Ba₃Zr₂SnO₉ (space group #164); LAK (remark: doubtful: it includes the strain energy of another functional's geometry); energy of mixing from BaSnO3 and BaZrO3 in the Pm-3m structure -16.87 meV/atom